PBEsol predicts that a neutral v_Al center (4-fold site) in Al₂CS [#8] (under -1.6% of biaxial strain in the (11-20) plane (on the ordered crystal's own axes), 32-atom cell, from the pure elements) has a defect formation energy of 3.89 eV.